Ba1 Bi1 Lu1 O6 Sr1 (No. 216) by LDA (remark: doubtful: it includes the strain energy of another functional's geometry) → energy of mixing from Ba2LuBiO6 and Sr2LuBiO6 in the Fm-3m structure 1.763 meV/atom